Calculated properties

Task: estimate the HSE06 result for Hf2NbIr9 (space group P-3m1).
Answer: bulk modulus 325 GPa

Task: estimate the r²SCAN result for In_Al (next to 6 Al and 6 Cu) in rhombohedral NiCu2Al2 (space group R3m, No. 160) (sublattice concentration 1/14).
Answer: energy of substitution 1.22 eV

Task: estimate the r²SCAN result for rhombohedral ordered Sr1.5Ca0.5NH (space group R-3m, No. 166).
Answer: volume 18.9 Å³/atom

Task: estimate the r²SCAN+SOC result for HfTiBi (space group Pnma).
Answer: N(E) within ~0.4 eV of E_F 0.731 states/eV per atom